Calculated properties

nonpolar orthorhombic Pbcn polymorph of Hf0.5Zr0.5O2 in which Ta occupies 3.12% of the metal positions and N occupies 1.56% of the anion positions, stress-free, Zr16Hf15TaO63N SQS supercell, one configuration
functional: r2SCAN+rVV10
remark: not checked against measurements
computed bandgap (counting any defect levels): 4.31 eV

wurtzite-structure GaN with 8.33% of its cation sites occupied by Sc, (0001) growth plane, +1% biaxial strain, disorder represented by a single quasi-random Ga44Sc4N48 supercell
functional: PBEsol
remark: the same calculation in HSE06 missed its lab check
computed bandgap (counting any defect levels): 1.96 eV

Ca and Hf co-doped wurtzite AlN (8.33% and 8.33% of cation sites, respectively), zero stress, one Al40Ca4Hf4N48 SQS supercell, best unconstrained minimum-energy path found for switching 48 f.u.
functional: HSE06 on r2SCAN+rVV10 geometries
computed bandgap (at the transition state): 3.90 eV

perovskite modification of SrTiO3, Cc-symmetry film with +1% equibiaxial strain in the (111) plane
functional: DD-PBE0 on r2SCAN+rVV10 geometries
remark: not checked against measurements
computed bandgap: 3.50 eV